{"formula": "C", "sg": "Fd-3m", "case": "Cl on C's site, in its lowest form at each charge", "xc": "r2SCAN meta-GGA", "V_rel (q = -1, EF = VBM) [Å^3]": 12.7, "defect relaxation volume in charge state -1 at EF = E_CBM [Å^3]": 11.8, "lower bound over defect orientations of the formation energy change per unit tensile biaxial strain in the (001) plane, charge -1, Fermi level at VBM [meV/%]": -791, "biaxial strain coefficient of the defect formation energy ((001) plane, tensile positive), highest value over all orientations, charge state -1, Fermi energy at the valence-band edge [meV/%]": -558, "minimum ∂E_form/∂ε over orientations, uniaxial tension along [110] with lateral relaxation, charge state -1, Fermi level at Ev [meV/%]": -595, "max. dE_f/dε over orientations (uniaxial stress ∥ [110], tensile ε > 0, q = -1, EF = E_VBM) [meV/%]": -186}
{"formula": "IGZO", "sg": "P2/m, #10", "case": "Zn_Ga-Zn_Ga, cation-ordered cell, minimum-energy defect configuration for every charge state", "xc": "HSEsol", "remark": "not checked against measurements", "defect relaxation volume for q = 0 [Å^3]": 5.5}
{"formula": "cubic boron nitride", "case": "point defect C_i, at the global minimum of its migration energy profile", "xc": "HSE06 hybrid DFT", "remark": "not checked against measurements", "V_rel (q = +2, EF = VBM) [Å^3]": 10.8, "defect relaxation volume in charge state +2 at EF = E_CBM [Å^3]": 11.9}
{"formula": "rutile germania", "sg": "P4_2/mnm, #136", "case": "point defect Ru_Ge, most favourable atomic arrangement for each defect charge", "xc": "HSE06 hybrid DFT", "remark": "not checked against measurements", "V_rel (q = -1, EF = VBM) [Å^3]": 5.8, "defect relaxation volume in charge state -1 at EF = E_CBM [Å^3]": -2.6}
{"formula": "intermetallic ScAl", "sg": "Pm-3m, #221", "case": "point defect V_Al", "xc": "r2SCAN meta-GGA", "defect relaxation volume (216-site supercell) [Å^3]": -3.4, "distance from the vacancy to the nearest Sc atom [Å]": 2.80}
{"formula": "titanium disilicide", "sg": "Fddd, #70", "case": "interstitial H diffusion, at the highest-energy saddle point for 3D diffusion, H coordinated by 2 Si and 1 Ti", "xc": "r2SCAN meta-GGA", "remark": "rough, from a coarse k-mesh", "trace of the relaxation volume tensor [Å^3]": 3.2}
{"formula": "hexagonal lanthana", "case": "point defect W_i, at the global minimum of its migration energy profile", "xc": "HSE06 hybrid DFT", "remark": "not checked against measurements", "V_rel (q = +2, EF = VBM) [Å^3]": 8.4, "defect relaxation volume in charge state +2 at EF = E_CBM [Å^3]": 10.1}
{"formula": "Ta", "sg": "Im-3m", "case": "Mn on Ta's site next to a vacancy of Ta, in the lowest form on its migration path", "xc": "RPBE", "remark": "the same calculation in PBEsol missed its lab check", "trace of the relaxation volume tensor [Å^3]": -16.2}
{"formula": "wurtzite GaN", "sg": "P63mc", "case": "O on N's site next to interstitial H, in its lowest form at each charge", "xc": "DD-r2SCAN", "remark": "not checked against measurements", "defect relaxation volume for q = 0 [Å^3]": 3.6, "slope of the defect formation energy versus biaxial strain in the (001) plane (tensile positive) for charge state 0 [meV/%]": -44, "minimum ∂E_form/∂ε over orientations, uniaxial tension along [100] with lateral relaxation, charge state 0 [meV/%]": -24, "maximum ∂E_form/∂ε over orientations, uniaxial tension along [100] with lateral relaxation, charge state 0 [meV/%]": 3}
{"formula": "ferroelectric orthorhombic hafnia", "case": "point defect H_i, most favourable atomic arrangement for each defect charge", "xc": "DD-r2SCAN", "remark": "not checked against measurements", "V_rel (q = -1, EF = VBM) [Å^3]": 3.3, "defect relaxation volume in charge state -1 at EF = E_CBM [Å^3]": 1.5, "gradient of formation energy against tensile biaxial strain, (001) plane, charge -1, p-type limit (EF at VBM) [meV/%]": -28, "strain sensitivity of the charged-state formation energy at the VBM, q = -1, uniaxial tensile stress along [100], signed per unit tensile strain [meV/%]": 38}
{"formula": "sinoite (disilicon dinitride oxide)", "case": "point defect Mn_Si, most favourable atomic arrangement for each defect charge", "xc": "HSE06 hybrid DFT", "remark": "not checked against measurements", "defect relaxation volume for q = 0 [Å^3]": 4.0}
{"formula": "germanium", "case": "point defect Ga_i, at the global minimum of its migration energy profile", "xc": "r2SCAN meta-GGA", "remark": "this method missed its lab check", "V_rel (q = +1, EF = VBM) [Å^3]": 22.5, "defect relaxation volume in charge state +1 at EF = E_CBM [Å^3]": 29.9}